First-principles data

Within DFT-PBE, SnWO5 (Pmn21) (+3% uniaxial strain along [100]) is found to have a directionally averaged hole effective mass (harmonic mean) of 2.480 m_0, an elastic strain energy of 8.225 meV/atom and an applied uniaxial stress (σ > 0 for tension) of 6.034 GPa.
Within PBE+SOC, trigonal ordered W₀.₅Mo₀.₅N (P3̄m1) (at a pressure of 16 GPa) is found to have a near-Fermi-level density of states (DOS, window half-width ≈ 0.2 eV) of 0.428 states/eV per atom and a Fermi-surface average of vF of 7.444 10⁵ m/s.
monoclinic Ti₂GaSeS₂ (C2) (under uniaxial strain of +2.4% in the [010] direction) was studied in DFT-PBE, where its V/N equals 17.7 Å³ per atom.
Within PET-OMat-S (machine-learned potential), cubic WCo (Pm3̄m) is found to have a V/N of 13.6 Å³ per atom.